First-principles data

- cubic Ta(100) on a hexagonal Nb₃Se₄(101̄0) substrate: r2SCAN+rVV10 work of separation (WoS) 2.32 J/m², shortest interfacial contact distance 2.55 Å, work function difference (film minus the substrate) 0.45 eV
- orthorhombic GeSe(100) on a monoclinic La₂SiO₅(100) substrate: r2SCAN+rVV10 with HSE06 band edges ΔEv (film relative to the substrate) 2.76 eV, ΔEc (film relative to the substrate) -2.15 eV